Calculated properties

| Compound | Symmetry | System | Theory | Result |
|---|---|---|---|---|
| Au4Al3 | I4/mmm | +1.8% shear strain between [110] and [001] | HSE | density of electronic states g(E) within roughly 0.2 eV on either side of the Fermi level 0.102 states/eV per atom; elastic strain energy 0.809 meV atom⁻¹; τ 0.882 GPa |
| TaZnRhAl | F4̄3m, #216 | - | r²SCAN | density of electronic states g(E) within roughly 0.2 eV on either side of the Fermi level 0.533 states/eV per atom; mean Fermi speed 4.007 10⁵ m/s; unscreened plasma energy averaged over polarisation directions 4.280 eV; ρ × λ (directional average) 11.64 10⁻¹⁶ Ω m² |
| Ta₃Nb₂Au | P4/mmm, #123 | - | GGA-PBEsol | density of electronic states g(E) within roughly 0.2 eV on either side of the Fermi level 0.916 states/eV per atom; Hill-averaged shear modulus GH 58.12 GPa; Young's modulus E in the Hill approximation 159.2 GPa; elastic stiffness coefficient c11 275.7 GPa; elastic stiffness coefficient c12 185.4 GPa; elastic stiffness coefficient c13 158.1 GPa |
| CoSi₂ (cobalt disilicide) | I4/mcm, #140 | external pressure of 3 GPa | HSE | density of electronic states g(E) within roughly 0.2 eV on either side of the Fermi level 0.236 states/eV per atom |
| SnSi₇ | P3m1, #156 | uniaxial strain ε = -2.4% along [11̄00] | GGA-PBEsol | density of electronic states g(E) within roughly 0.2 eV on either side of the Fermi level 0.098 states/eV per atom; elastic strain energy 3.864 meV atom⁻¹; longitudinal stress in uniaxial tension (+) or compression (−) -2.610 GPa |
| Rb₂MoI₄Br₂ | I4/mmm, #139 | - | GGA-PBEsol | density of electronic states g(E) within roughly 0.2 eV on either side of the Fermi level 0.548 states/eV per atom; near-EF spin polarization 99.87 %; maximum local spin moment 1.524 μB |
| TaAgNiCu | I4̄m2, #119 | - | WC | density of electronic states g(E) within roughly 0.2 eV on either side of the Fermi level 1.007 states/eV per atom; mean Fermi speed 1.929 10⁵ m/s |
| TaNbRu₄Rh₂ | P4/mmm, #123 | - | r²SCAN | density of electronic states g(E) within roughly 0.2 eV on either side of the Fermi level 0.910 states/eV per atom |